Task: estimate the rev-vdW-DF2 result for the band of the antisymmetric deformation of SiH3 bonded to Ge (4 modes per cell) at the reacting site after the step Si2H6(g) → SiH3* + SiH3* (at the two atoms of one dimer (bare Ge and bare Ge)) on (2×1) Si(001) with H termination everywhere else (2.4 nm² surface cell) (remark: the product may have lower forms).
Answer: mean harmonic wavenumber weighted by IR intensity 905 cm-1

Task: estimate the RPBE at r²SCAN's lattice result for the hydrogen-zinc pair (H_i–Zn_In) in bixbyite indium oxide in Ia-3 (charge 0, C1 symmetry, local vibrational mode: the 3rd highest of 3, a bend or wag of H across its bond to O).
Answer: wave number within the harmonic approximation 983 cm-1

Task: estimate the DFT (PBEsol) result for the band of the Si-O stretch of OH bonded to Si (mixed with the bend of OH bonded to Si; motion of the slab's own bonds; 4 modes per cell) at the reacting site before the step O-H* + HfCp(NMe2)3 → O-Hf(C5H5)(NMe2)2* + HNMe2 on α-cristobalite SiO2(101) with 4.9 single silanols per nm² (1.6 nm² cell) (remark: such values missed their lab check in r2SCAN+rVV10).
Answer: mean harmonic wavenumber weighted by IR intensity 897 cm-1

Task: estimate the r²SCAN+rVV10 result for the band of the scissor of NH2 bonded to Si (one mode per cell) at the reacting site after the step N-H* + SiH3(NiPr2) → N-SiH3* + HNiPr2 on β-Si3N4(0001) with 6.0 NH2 and 6.0 NH per nm² (1.5 nm² cell) (remark: such values missed their lab check in r2SCAN+rVV10; the product may have lower forms).
Answer: wave number (harmonic) 1529 cm-1 and harmonic wavenumber ν̃ of the deuterated analogue (D instead of H) 1140 cm-1

Q: What does RPBE at r²SCAN's lattice give for the hydrogen-magnesium pair (H_i–Mg_Hf) in monoclinic hafnium oxide (charge -1, C1 symmetry, local vibrational mode: the 2nd highest of 3, a bend or wag of H across its bond to O)?
A: The wave number within the harmonic approximation is 1215 cm-1.

Task: estimate the DFT (PBEsol) result for the band of the antisymmetric C-H stretch of CH3 bonded to Si (6 modes per cell) at the reacting site after the step O-H* + SiMe3(NMe2) → O-SiMe3* + HNMe2 on fully OH-covered Si-face 4H-SiC(0001) surface (one OH on each surface Si) (1.0 nm² surface cell) (remark: an idealized termination; the product may have lower forms).
Answer: mean harmonic wavenumber weighted by IR intensity 3043 cm-1

Task: estimate the r²SCAN+rVV10 result for the band of the bend of GeH bonded to three Ge (2 modes per cell) at the reacting site before the step SiH2Cl2(g) → SiHCl2* + H* (at two bonded surface atoms (bare Ge and bare Ge)) on otherwise H-passivated (110) surface of Ge (1.4 nm² surface cell).
Answer: mean harmonic wavenumber weighted by IR intensity 578 cm-1 and harmonic wavenumber ν̃ of the deuterated analogue (D instead of H) 412 cm-1

Q: What does PBEsol at r²SCAN's lattice give for F on O's site next to interstitial H in ZrSiO4 in I41/amd (charge -1, C1 symmetry, local vibrational mode: the 2nd highest of 4, a bend or wag of H across its bond to Si)?
A: The wave number within the harmonic approximation is 1261 cm-1.